DFT results

hafnium diantimonide in C2/m, #12 was studied in r2SCAN+rVV10, where its total magnetic moment per atom equals 0.00 μ_B/atom.
Within r2SCAN meta-GGA, a (21-31) slab of La7IrO12 in R-3, #148 (remark: may be polar) is found to have a surface energy γ of 1.02 J m⁻².